Computed values

Q: What does r²SCAN give for KNaTl2S4 (space group #124)?
A: The volume per atom is 24.8 Å3/atom.

Task: estimate the PBE result for Co3MnO6 (space group #146).
Answer: volume per atom 8.9 Å3/atom

Task: estimate the r2SCAN+rVV10 result for ordered CsI0.8Br0.2 (space group #83).
Answer: E_f -1.85 eV atom⁻¹

Q: What does derived from spin-polarised G0W0@HSE06 give for LiCrSe2 (space group #164)?
A: The band gap increase from HSE06 to G0W0 is 0.54 eV.

Q: What does PBE give for Sc3Pt5 (space group #194)?
A: The E_f is -0.78 eV atom⁻¹.

Task: estimate the r2SCAN+D4 result for ThP2Se6 (space group #84).
Answer: volume per atom 29.3 Å3/atom

Task: estimate the r2SCAN+rVV10 result for LaSI (space group #14).
Answer: magnetic moment per atom 0.00 μB/atom

Q: What does r2SCAN+U give for Pb3FeO4(OH) (space group #173)?
A: The largest local moment is 3.94 Bohr magnetons, the μ_0M_s is 0.00 T and the lowest energy among non-FM spin configurations, referenced to FM is -8 meV per magnetic atom.

Task: estimate the r²SCAN result for CsSr2H5 (space group #140).
Answer: magnetic moment per atom 0.00 μB/atom

Task: estimate the r²SCAN result for NbV2In (space group Fm-3m).
Answer: E_f -0.15 eV atom⁻¹

Task: estimate the r2SCAN+U result for CrZrF6 (space group #139).
Answer: volume per atom 17.4 Å3/atom

Task: estimate the r2SCAN+rVV10 result for Ag2CrS3 (space group Cmc21).
Answer: density 4.89 g/cm3, energy above the lowest-energy combination of other phases 169 meV per atom, cohesive energy E_c 3.57 eV atom⁻¹ and total DOS at the Fermi energy 0.17 per eV per atom

Task: estimate the r2SCAN+rVV10 result for LuBrF (space group #166).
Answer: magnetic moment per atom 0.00 μB/atom

Q: What does r2SCAN+rVV10 give for CsRuNb2Te6 (space group #11)?
A: The calculated E_g is 0.00 eV.

Task: estimate the r²SCAN result for CsPH2 (space group #38).
Answer: calculated E_g 2.03 eV

Q: What does r2SCAN+rVV10 give for P2O5 (space group #166)?
A: The density is 3.05 g/cm3 and the cohesive energy E_c is 5.16 eV atom⁻¹.
Experimentally, P4O10 (phase not stated) has a density of 2300 kg/m³ (298 K) and a cohesive energy of 6734.3 kJ/mol (enthalpy of atomisation at 298.15 K).

Q: What does r²SCAN give for Li2BeGeO4 (space group #82)?
A: The magnetic moment per atom is 0.00 μB/atom.

Q: What does r²SCAN give for Ta2FeB7 (space group R-3m)?
A: The largest local moment is 1.77 Bohr magnetons, the μ_0M_s is 0.00 T, the abs(P(E_F)) is 0.0 % and the lowest energy among non-FM spin configurations, referenced to FM is -19 meV per magnetic atom.

Q: What does r²SCAN give for MnCoZnGe (space group #216)?
A: The largest local moment is 3.36 Bohr magnetons, the μ_0M_s is 0.93 T, the abs(P(E_F)) is 50 % and the lowest energy among non-FM spin configurations, referenced to FM is 82 meV per magnetic atom.

Task: estimate the r2SCAN0 result for BeSiF6 (space group #44).
Answer: volume per atom 11.1 Å3/atom

Q: What does PBE give for RbYO2 (space group P63/mmc)?
A: The magnetic moment per atom is 0.00 μB/atom.

Task: estimate the r2SCAN+rVV10 result for CsRb2K2Br5 (space group #12).
Answer: magnetic moment per atom 0.00 μB/atom

Task: estimate the HSE06 result for Ra2ScNbO6 (space group #225).
Answer: calculated E_g 4.25 eV

Task: estimate the r²SCAN result for Ba2RhH5 (space group #107).
Answer: density 4.90 g/cm3, energy above the lowest-energy combination of other phases -1 meV per atom and cohesive energy E_c 3.29 eV atom⁻¹

Task: estimate the r²SCAN result for YCo (space group #221) (non-spin-polarized).
Answer: density 6.67 g/cm3, cohesive energy E_c 4.35 eV atom⁻¹ and total DOS at the Fermi energy 0.66 per eV per atom

Task: estimate the HSE06 result for Na2ReN3 (space group Cmc21).
Answer: calculated smallest direct gap 2.85 eV

Q: What does r2SCAN+U+rVV10 give for K2LiFeCl6 (space group #140)?
A: The volume per atom is 23.3 Å3/atom.

Q: What does r2SCAN linear response, mean field give for TlNiCl3 (space group Pm-3m) (transition: Néel)?
A: The molecular-field Néel point from a linear-response calculation is 632 K.

Q: What does r²SCAN give for EuH2B2O3 (space group #150)?
A: The E_f is -1.98 eV atom⁻¹.

Q: What does r²SCAN give for CsFeOSe (space group #76)?
A: The calculated E_g is 1.79 eV.

Q: What does r²SCAN give for Ra2LaSbO6 (space group #225)?
A: The magnetic moment per atom is 0.00 μB/atom.

Q: What does HSE06 give for Sr2MnTeO6 (space group Fm-3m)?
A: The largest local moment is 4.16 Bohr magnetons, the μ_0M_s is 0.00 T and the lowest energy among non-FM spin configurations, referenced to FM is -32 meV per magnetic atom.